First-principles data

- NaLaTe2 (sodium lanthanum telluride) [R-3m]: PET-OMat-S (machine-learned potential) bulk modulus 26 GPa